Calculated properties

Crystal	Space group	Method	non-SOC r2SCAN band gap [eV]
monoclinic Ba1 O8 Pd1 S2	No. 12	r2SCAN meta-GGA	1.62
orthorhombic strontium tin sulfide SrSn2S4	No. 62	r2SCAN meta-GGA	1.56
triclinic C15H14BrNO	No. 2	r2SCAN meta-GGA	3.66
orthorhombic B1 Br3 Cs1	No. 58	r2SCAN meta-GGA	4.58
monoclinic C6H10S2	No. 14	r2SCAN meta-GGA	3.64
cubic perovskite potassium cadmium fluoride	-	r2SCAN meta-GGA	3.84
cubic At6 Cs2 Hf1	No. 225	r2SCAN meta-GGA	2.02
rhombohedral thallium cadmium neptunium oxide TlCd2NpO6	No. 146	r2SCAN meta-GGA	0.66